Simulation summary

- orthorhombic K₂HBr (Pnma): r²SCAN+rVV10 mean Bader charge (K) 0.81 e, mean Bader charge (H) -0.78 e, mean Bader charge (Br) -0.84 e
- monoclinic Cs₂Au₂Tl (C2/c): DFT (r2SCAN) mean Bader charge (Cs) 0.70 e, mean Bader charge (Au) -0.72 e, mean Bader charge (Tl) 0.04 e
- orthorhombic Cu₂Cr₃TaS₈ (Pmna): DFT (r2SCAN) mean Bader charge (Cu) 0.61 e, mean Bader charge (Cr) 1.40 e, mean Bader charge (Ta) 2.22 e, mean Bader charge (S) -0.95 e
- tetragonal HfRh₄Zn₂Ge (P4/mmm): DFT (r2SCAN) mean Bader charge (Hf) 1.76 e, mean Bader charge (Rh) -0.73 e, mean Bader charge (Zn) 0.38 e, mean Bader charge (Ge) 0.39 e
- tetragonal SrNiGa₆ (P4/mmm): DFT (r2SCAN) mean Bader charge (Sr) 1.33 e, mean Bader charge (Ni) -0.57 e, mean Bader charge (Ga) -0.13 e
- tetragonal BiMnRuO₆ (P4₂nm): r²SCAN+U mean Bader charge (Bi) 2.38 e, mean Bader charge (Mn) 1.89 e, mean Bader charge (Ru) 2.06 e, mean Bader charge (O) -1.06 e
- orthorhombic Sc₅HfPd₆ (Immm): DFT (r2SCAN) mean Bader charge (Sc) 1.60 e, mean Bader charge (Hf) 1.66 e, mean Bader charge (Pd) -1.61 e
- SrLa2TeO7 (P21/c): DFT (r2SCAN) mean Bader charge (Sr) 1.64 e, mean Bader charge (La) 2.18 e, mean Bader charge (Te) 3.38 e, mean Bader charge (O) -1.34 e
- cubic Mg₃HgPo₄ (P4̄3m): r²SCAN+rVV10 mean Bader charge (Mg) 1.56 e, mean Bader charge (Hg) 0.10 e, mean Bader charge (Po) -1.20 e
- monoclinic TlAgMnBr₄ (P2₁/m): r²SCAN+U+rVV10 mean Bader charge (Tl) 0.73 e, mean Bader charge (Ag) 0.50 e, mean Bader charge (Mn) 1.29 e, mean Bader charge (Br) -0.63 e
- rhombohedral Ba₂LaRh₉ (R3̄m): DFT (r2SCAN) mean Bader charge (Ba) 1.10 e, mean Bader charge (La) 1.63 e, mean Bader charge (Rh) -0.42 e
- orthorhombic BaSrLaWO₆ (P222): r²SCAN+U mean Bader charge (Ba) 1.58 e, mean Bader charge (Sr) 1.64 e, mean Bader charge (La) 2.08 e, mean Bader charge (W) 2.87 e, mean Bader charge (O) -1.36 e
- YNi2Zn (P63/mmc): DFT (r2SCAN) mean Bader charge (Y) 1.66 e, mean Bader charge (Ni) -0.76 e, mean Bader charge (Zn) -0.14 e
- hexagonal TiW₂AlC₂ (P6₃/mmc): DFT (r2SCAN) mean Bader charge (Ti) 1.75 e, mean Bader charge (W) 0.38 e, mean Bader charge (Al) 0.86 e, mean Bader charge (C) -1.69 e
- orthorhombic HfSbTe (Immm): r²SCAN+rVV10 mean Bader charge (Hf) 1.61 e, mean Bader charge (Sb) -0.74 e, mean Bader charge (Te) -0.87 e
- ZrNiSb (P-6m2): DFT (r2SCAN) mean Bader charge (Zr) 1.56 e, mean Bader charge (Ni) -0.75 e, mean Bader charge (Sb) -0.82 e
- Mg2Pd3Au4 (C2/m): DFT (r2SCAN) mean Bader charge (Mg) 1.62 e, mean Bader charge (Pd) -0.40 e, mean Bader charge (Au) -0.51 e
- BaNiIrZn (R3m): DFT (r2SCAN) mean Bader charge (Ba) 1.26 e, mean Bader charge (Ni) -0.20 e, mean Bader charge (Ir) -1.15 e, mean Bader charge (Zn) 0.09 e
- triclinic C₁₃H₁₃NO₆ (P1̄): r²SCAN+rVV10 mean Bader charge (C) 0.33 e, mean Bader charge (H) 0.08 e, mean Bader charge (O) -0.96 e, mean Bader charge (N) 0.36 e
- orthorhombic Cs₂VI₂Cl₄ (Immm): r²SCAN+U+rVV10 mean Bader charge (Cs) 0.86 e, mean Bader charge (V) 1.81 e, mean Bader charge (I) -0.48 e, mean Bader charge (Cl) -0.64 e
- tetragonal MgIr₈ (I4/mmm): DFT (r2SCAN) mean Bader charge (Mg) 1.64 e, mean Bader charge (Ir) -0.21 e
- triclinic C₂₄H₃₀F₈N₂O₆ (P1̄): r²SCAN+rVV10 mean Bader charge (C) 0.49 e, mean Bader charge (H) 0.10 e, mean Bader charge (O) -1.13 e, mean Bader charge (N) -1.26 e, mean Bader charge (F) -0.69 e
- monoclinic RbVP₂S₇ (C2): r²SCAN+rVV10 mean Bader charge (Rb) 0.86 e, mean Bader charge (V) 1.55 e, mean Bader charge (P) 1.60 e, mean Bader charge (S) -0.80 e
- RbGa3 (I-4m2): DFT (r2SCAN) mean Bader charge (Rb) 0.73 e, mean Bader charge (Ga) -0.24 e